[DFT-r2SCAN] marcasite-type RuTe2: κ_L along the highest-κ direction at 300 K (r2SCAN, BTE) = 26.34 W m⁻¹ K⁻¹
[DFT-HSE06] Sr2PbO4-type SnCd2O4: calculated energy band gap = 2.05 eV
[HSE06+D3] GaCl2 (Pnna): calculated lowest direct bandgap = 4.81 eV, D_calc = 2.86 g/cm^3, energy above the convex hull of competing phases = -25 meV per atom [observed: density = 2.7 g/cm³]
[r²SCAN+U] tetragonal WSrO4: shear modulus G = 36 GPa, E-modulus = 92 GPa
[DFT-r2SCAN] InCu2Ca (Fm-3m): principal plasma energy ratio ħω_p,mid/ħω_p,max = 1, solar absorptance of a flat surface = 26 %, visible light transmission (VLT) at 200 nm film thickness = 0.00 %, −ε′/ε″ (555 nm) = 1.58, reflectance R at λ = 555 nm = 75 %, difference in reflectivity between polarization directions at a wavelength of 555 nm = 0 points
[DFT-r2SCAN] Lu3AlO6 (R-3): mean atomic volume = 12.4 A^3/atom
[r²SCAN+rVV10] In2PrLi (Fm-3m): mean atomic volume = 25.0 A^3/atom
[DD-r²SCANH] akimotoite (MgSiO3) (R-3): DD-r²SCANH direct–fundamental gap difference E_g,dir − E_g = 0.09 eV
[DFT-r2SCAN] Nd2O2CN2 (P-3m1) (remark: 4f moments left out): magnetization M = 0.00 μ_B/atom
[r²SCAN+rVV10] HgMgSe2(010) surface (Pmn21): valence band maximum below the vacuum level = 6.02 eV
[DD-RSH-CAM with spin-orbit coupling] Ti3Zr2Pb5O15 (Pmm2): calculated DD-RSH-CAM direct–fundamental gap difference E_g,dir − E_g = 0.53 eV
[r²SCAN+rVV10] VSe2 (P-6m2): D_calc = 5.63 g/cm^3, energy above the convex hull of competing phases = 6 meV per atom, atomization energy per atom = 4.30 eV per atom